At the LAK on r²SCAN geometries level, an In atom (neighbours O at 2.09, 2.13, 2.16, 2.19 and 2.24 Å; nearest metal Zn at 2.97 Å; 3.26 Å from the defect) at interstitial H (charge 0; as H on metal; nearest metals Zn at 1.6 Å, Zn at 1.8 Å, In at 2.7 Å, Zn at 2.9 Å and Zn at 2.9 Å) in amorphous In-Zn oxide (In:Zn = 1:5) (remark: a learned potential made the glass; the structure isn't a minimum in HSE06; the isotropic part lacks core polarization; this form is never the stable one in HSE06) shows an isotropic hyperfine parameter a for In-115 of -52.9 MHz, an A_min(¹¹⁵In) (hyperfine principal value of smallest magnitude) of -51.7 MHz, an intermediate-magnitude principal value of the ¹¹⁵In hyperfine tensor of -53.1 MHz and a largest-magnitude principal value of the ¹¹⁵In hyperfine tensor of -53.9 MHz.
According to transition-state theory on HSE06-D3(BJ)//r²SCAN+rVV10, the etch step (*O)3Si(OH) + HF(g) + H2O(g) → (*O)3SiF + H2O(g) + H2O(g) (HF replacing OH, with H2O as the proton's relay) on amorphous SiO2 surface with an OH density of 4.1 nm⁻² (Si site with initial Si–O bond lengths of 1.59, 1.61, 1.64 and 1.65 Å, cell area 1.45 nm²) (remark: r2SCAN+rVV10 missed its lab check on barriers; one patch of a glass that a learned potential made; one site of one small amorphous model; the surface is metastable, as it has a lower form) has a log10 of the first-order rate constant in s⁻¹ for reaction of the adsorbed reactant at 25 °C of -10.1, a log10 of the first-order rate constant in s⁻¹ for reaction of the adsorbed reactant at 250 °C of -0.7 and a log10 of the first-order rate constant in s⁻¹ for reaction of the adsorbed reactant at 600 °C of 4.2.